DFT results

r2SCAN+rVV10 run on Mo (111)/single-layer WSi2N4 finished: unrelaxed work of separation = 0.470 J/m², spacing = 2.824 Å, work function of the contact = 4.098 eV, change of vacuum level on adding the sheet = -0.995 eV
r2SCAN+rVV10 run on film of Tl (0001) on rock salt-type MgO (001) (remark: this method failed a lab check: a work of adhesion's change between two substrates) finished: work of separation = 0.49 J/m², work of adhesion (at most twice the metal's surface energy) = 0.49 J/m², contact angle = 87 degrees
r2SCAN+rVV10 with HSE06 band edges run on P6_422 TaSi2 (10-10) contact on Cmc2_1 Ag2GeS3 (100) (remark: this method failed a lab check: a barrier's change between two metals on one substrate) finished: electron barrier = 0.71 eV, hole barrier = 0.91 eV
r2SCAN with HSE06 band edges run on TiSi/c-BN (001) stack (remark: this method failed its lab check) finished: electron barrier = 3.12 eV, hole barrier = 2.66 eV
r2SCAN+rVV10 with HSE06 band edges run on F-43m InP (110) on top of F-43m ZnSe (110) finished: valence offset (film less substrate) = 0.58 eV
HSE06 with spin–orbit coupling run on GaAs/In0.0625Al0.9375As heterostructure, pseudomorphic on GaAs(110) finished: electron barrier from the first layer into the second = 0.108 eV, hole barrier from the first layer into the second = 0.485 eV, calculated first layer's gap = 1.304 eV, calculated second layer's gap = 1.897 eV
r2SCAN with hybrid band edges run on Si0.5Zr0.5O1.71N0.19 on a 4H-SiC substrate (remark: a learned potential made the glass; this method failed a lab check: barrier for electrons) finished: electron barrier = 1.308 eV
r2SCAN+rVV10 with HSE06 band edges run on Fddd TiSi2 (001) contact on C2/c Ta2O5 (100) (remark: this method failed a lab check: a barrier's change between two metals on one substrate) finished: electron barrier = 0.71 eV, hole barrier = 3.97 eV